{"compound": "(10-10)-oriented hexagonal Ir2Mg surface", "space_group": "No. 194", "system": "slab thickness = 4.5 Å", "method": "hybrid DFT (HSE06)", "remark": "doubtful: it includes the strain energy of another functional's geometry", "surface energy [J/m²]": 1.98}
{"compound": "(100)-oriented tetragonal Al2NiRhLa surface", "space_group": "No. 129", "system": "slab thickness = 4.3 Å", "method": "hybrid DFT (HSE06)", "density of states within about 0.2 eV of the Fermi level [states/eV per atom]": 0.431}
{"compound": "KHS", "space_group": "Pmc21", "method": "evGW0@r2SCAN", "median energy of the optical transitions [eV]": 11.58}
{"compound": "MgSiO3 post-perovskite", "space_group": "Cmcm", "system": "Ag substituting for Si, 1 in 6", "method": "DFT-PBEsol", "lattice constant a [Å]": 2.773, "lattice constant b [Å]": 9.196, "lattice constant c [Å]": 6.755, "mean distance from the doped site to its 6 nearest neighbours [Å]": 2.043, "change in volume per atom [%]": 5.323}
{"compound": "TiTaNi2Si2", "space_group": "Amm2", "system": "neutral Si vacancy (14-fold site), 24-atom cell, from the pure elements", "method": "optB86b-vdW", "remark": "doubtful: it includes the strain energy of another functional's geometry", "formation energy [eV]": 2.05}
{"compound": "(001)-oriented pyrite-type PbO2 surface", "system": "slab thickness = 5.4 Å", "method": "hybrid DFT (HSE06)", "calculated band gap [eV]": 1.59, "observed": "bulk PbO2 (β, P42/mnm): optical gap 1.7 eV"}
{"compound": "(110)-oriented tetragonal MgCN2 surface", "space_group": "No. 122", "system": "slab thickness = 9.5 Å", "method": "HISS", "remark": "doubtful: the cells may differ in a second way, such as a distortion that only some of them made, so their differences needn't come from the stated change", "calculated band gap [eV]": 5.78}
{"compound": "tetragonal GaAu2Ti", "space_group": "No. 123", "system": "neutral Ga antisite on the Au site (GaAu), 32-atom supercell", "method": "DFT-PBEsol", "density of states within about 0.4 eV of the Fermi level [states/eV per atom]": 0.691, "spin polarisation near the Fermi level [%]": -0.77, "net spin moment of the cell [μB]": 5.242, "largest spin moment on one atom [μB]": 0.588}
{"compound": "monoclinic InZn2Y8", "space_group": "No. 12", "method": "DFT-PBEsol", "density of states within about 0.4 eV of the Fermi level [states/eV per atom]": 0.942}
{"compound": "CuSiO3", "space_group": "Pmma", "system": "Sc substituting for Cu, 12.5% Sc", "method": "DFT (LDA)", "remark": "not the ground state; doubtful: the moment doesn't fit the electron count, so bands are partly filled on this k-mesh", "net spin moment of the cell [μB]": 1.693, "largest spin moment on one atom [μB]": 0.518}
{"compound": "Pd3S8", "space_group": "R-3", "system": "neutral Pd interstitial, 33-atom cell, S-rich", "method": "DFT (r2SCAN)", "formation energy [eV]": 0.12}
{"compound": "tetragonal SnZn2SiP4", "space_group": "No. 82", "system": "substitutional In impurity at the Si site (InSi), 1 in every 5 substituted", "method": "DFT (r2SCAN)", "calculated widest gap near the Fermi level [eV]": 1.471, "calculated gap between filled and empty levels [eV]": 0.000}